With PBEsol, we obtain for orthorhombic AlSc<sub>2</sub>Si<sub>3</sub> (Amm2) a volume of 16.4 Å³ per atom.
As measured, PbI2 (hexagonal, P-3m1) has a band gap of 2.3 eV (300 K, direct). With DD-r2SCANH with spin-orbit coupling, we obtain for cubic PbI<sub>2</sub> (Fm-3m) a computed band gap E<sub>g</sub> of 1.84 eV.
Calculations on tetragonal CeLa<sub>2</sub>O<sub>4</sub>Cl<sub>2</sub> (I4/mmm) with r2SCAN yield a volume of 17.5 Å³ per atom.
With r2SCAN, harmonic, we obtain for orthorhombic ZrHoO<sub>3</sub> (Pnma) (element: O) a lowest Γ-point optical phonon frequency (r2SCAN, negative if imaginary) of -231 cm-1, a frequency of the top phonon branch at Γ at the r2SCAN level, ignoring LO-TO splitting of 575 cm-1, a lowest r2SCAN vibrational frequency among modes that double the unit cell (negative for an imaginary mode) of -212 cm-1, a phonon ω<sub>min</sub> (r2SCAN, negative if imaginary, else 0) of -231 cm-1 and a highest r2SCAN phonon frequency of 580 cm-1.
With PBE, we obtain for UCrB₄ (P6/mmm, hexagonal) a max. atomic moment of 0.88 μ_B, a μ_0M_s of 0.21 T, a magnitude of the spin polarisation P at the Fermi energy of 40 % and an E(lowest non-FM order) − E(FM) of 1 meV per magnetic atom.
Calculations on rhombohedral BiTlSe<sub>2</sub> (R-3m) with r2SCAN (remark: without LO-TO splitting) yield a highest-frequency Γ mode without LO–TO splitting of 148 cm-1.
Calculations on PSBr (Ama2) with optB86b-vdW yield an E<sub>f</sub> of -0.22 eV/atom.
With r2SCAN, from the Fermi surface, we obtain for KAu4In6 (P-6m2) a mean plasma frequency of 5.08 eV.
When YSBr (Pmmn) is measured, the density is 3.79 g/cm³ (FeOCl type, X-ray density). Calculations on orthorhombic YSBr (Pmmn) with rev-vdW-DF2 yield a density ρ of 3.79 g/cm^3 and an energy relative to competing phases of 1 meV per atom.
With HSE06, we obtain for monoclinic BiPbO<sub>2</sub>I (C2/m) a volume of 22.8 Å³ per atom.
With r2SCAN, we obtain for Li2IrN (Immm) a volume of 11.7 Å³ per atom.
With r2SCAN, we obtain for ThAl2Ge2 (P-3m1) a magnetic moment of 0.00 μB/atom.
Calculations on cubic InY<sub>3</sub>C (Pm-3m) with r2SCAN yield a minimum directional plasma frequency of 0.72 eV, a highest Drude plasma frequency along any direction of 0.72 eV, a root mean square Fermi velocity of 2.73 10⁵ m/s, a ρλ figure of merit of 272.1 10⁻¹⁶ Ω m², a ρ<sub>0λ</sub> along the optimal transport axis of 272.1 10⁻¹⁶ Ω m² and a ρλ along the worst axis of 272.1 10⁻¹⁶ Ω m².
Calculations on rhombohedral MoNb<sub>3</sub>Zr<sub>2</sub> (R-3m) with linear response in PBEsol yield a λ<sub>e</sub>-ph of 0.84.
Calculations on triclinic Cu<sub>2</sub>As<sub>3</sub>P (P-1) with r2SCAN yield an electronic contribution to the dielectric constant of 17.79, a lowest optical phonon frequency at Γ of 79 cm-1 and a max. Gamma-point phonon frequency (incl. LO/TO splitting) of 448 cm-1.
With r2SCAN+rVV10, we obtain for rhombohedral V<sub>2</sub>BaTl<sub>2</sub>Rb<sub>2</sub>O<sub>8</sub> (R-3m) an E<sub>f</sub> of -2.35 eV/atom.
Calculations on monoclinic NOBF<sub>4</sub> (Cm) with optB86b-vdW yield a magnetic moment of 0.00 μB/atom.
Calculations on Li2PdTe (P63/mmc) with r2SCAN+rVV10 yield a density ρ of 5.58 g/cm^3, a cohesive energy (E<sub>coh</sub>) of 3.27 eV/atom and a DOS at the Fermi level of 0.075 per eV per atom.
With r2SCAN, we obtain for rhombohedral Pd<sub>2</sub>Tc<sub>3</sub>Li (R3m) (no spin) a density ρ of 10.01 g/cm^3, a cohesive energy (E<sub>coh</sub>) of 4.85 eV/atom and a DOS at the Fermi level of 0.847 per eV per atom.
Experimentally, Sb2S3 (amorphous) has a refractive index of 3.148 (at 633 nm, ellipsometry). Experimentally, Sb2S3 (stibnite, Pnma) has a size of the birefringence of 0.61 (single crystal, at 610 nm, difference of two measured principal indices). With r2SCAN, of the electrons alone, at long wavelengths, we obtain for monoclinic Sb<sub>2</sub>S<sub>3</sub> (P2<sub>1</sub>/m) an optical anisotropy Δn of 0.720 and a n of 3.269.
Calculations on rhombohedral BiTlS<sub>2</sub> (R-3m) with r2SCAN+rVV10 yield an electron band mass of 0.20 m0.
With r2SCAN+rVV10, we obtain for monoclinic GeH<sub>2</sub>·NH<sub>3</sub>·H<sub>2</sub>O (P2<sub>1</sub>) a density ρ of 1.89 g/cm^3, an energy relative to competing phases of 44 meV per atom and a cohesive energy (E<sub>coh</sub>) of 3.23 eV/atom.
With r2SCAN, we obtain for hexagonal AlMg<sub>2</sub>B<sub>6</sub> (P6/mmm) an electron-phonon-coupling-weighted log-average phonon energy of 62.0 meV, a r2SCAN London penetration depth λ<sub>L</sub> in the clean limit of 33 nm, a r2SCAN superconducting coherence length in the clean limit of 588 nm, a r2SCAN superconducting gap anisotropy on the Fermi surface of 169 % and a λ⟨ω²⟩ (r2SCAN) of 2275 meV².
Calculations on trigonal ScCuTe<sub>2</sub> (P3m1) with HSE06 yield a computed E<sub>g</sub>^dir of 1.50 eV.